DFT results

crystal	symmetry	system	functional	remark	result
CuGaO2 (copper gallium oxide)	No. 107	at 16 GPa	optB88-vdW	doubtful: the average over energy may be far from the value at the Fermi level itself, and can even change the other way	density of states N(E) averaged over approximately E_F ± 0.2 eV 0.245 states/eV per atom
MoSeTe	-	atomically thin sheet, +0.75% biaxial strain in its plane	LDA	doubtful	E_vac − E_VBM 5.14 eV
RuGeO4	No. 65	-	GGA-PBE	-	volume per atom 10.4 Å3/atom
Al2SeS	P-6m2	-	r2SCAN+D3(BJ)	-	directional harmonic mean hole mass ⟨1/m_h*⟩⁻¹ 0.536 mₑ